Calculated properties

We ran r2SCAN+D3(BJ) on CsK2RbAu2P2 in #6 (-2% biaxial strain in the (001) plane) and found that its volume per atom is 29.4 Å³ per atom.
When strontium lead chloride (SrPbCl4) in #123 is calculated with AM05, the volume per atom is 28.1 Å³ per atom.